DFT results

- Cs2CrCl6 (Fm-3m): r2SCAN+rVV10 density 3.43 g cm⁻³, energy relative to competing phases 31 meV/atom, cohesive energy of the solid 3.29 eV per atom